Computed values

MgCu3S2Te2 in R3m | vdW-DF3-opt2 | calculated band gap: 0.0 eV
BaCdBiBr in R-3m | DFT-HSE06 | calculated band gap: 0.2 eV
BaMgAl3 in I-4m2, using the BaMgGa3 cell parameters | r2SCAN+rVV10 | calculated band gap: 0.0 eV
BaSc2O2 in I4/mmm | DFT-PBEsol | bulk modulus: 38 GPa
RbNa5H6 in P-62m | SevenNet-l3i5 (machine-learned potential) | formation energy: -0.1 eV per atom
Ca3BeN2O in P4/mmm | DFT-r2SCAN | density: 2.890 g/cm³ | mean distance to the nearest neighbour: 1.994 Å | lattice constant a: 3.504 Å | lattice constant c: 8.110 Å | mean distance from the Ca site to its first shell of neighbours: 2.465 Å
TiV4W in F-43m, -1% biaxial strain in the (001) plane | SevenNet-l3i5 (machine-learned potential) | lowest optical phonon at the zone centre (negative if imaginary): 108.0 cm⁻¹
RbHS in Cmcm, on the lattice of KHS | DFT-r2SCAN | calculated band gap: 3.9 eV
AlIrZn2 in I-4m2 | DFT (LDA) | calculated band gap: 0.0 eV
Ta4GeSn3 in Cm | DFT-r2SCAN | mean distance from the Ta site to its 4 nearest neighbours: 2.886 Å
FePdPt2 in P4/mmm | DFT-PBEsol (remark: doubtful) | mean Fermi velocity: 2.809 10⁵ m/s | spin polarisation near the Fermi level: -44.82 %
Y3IrNi2Al3 in P-62m | PET-OMat-S (machine-learned potential) | bulk modulus: 95 GPa
YAu2Si2 in I4/mmm | LAK | density of states within about 0.2 eV of the Fermi level: 0.216 states/eV per atom
Ca2Co3Au in R-3m, -2% (10-10) biaxial strain | DFT-PBEsol (remark: without LO-TO splitting) | highest zone-center phonon: 253 cm⁻¹
Ag3BiS4 in C2/m, on the lattice of Ag3BiSe4 | DFT-HSE06 | calculated band gap: 0.0 eV
TiAg in Pmma, +1.2% biaxial strain in the (010) plane | DFT-r2SCAN | lattice constant a: 4.715 Å | lattice constant b: 2.867 Å | lattice constant c: 5.131 Å | density: 7.456 g/cm³ | mean distance to the nearest neighbour: 2.867 Å | shortest distance from Ag to its first shell of neighbours: 2.867 Å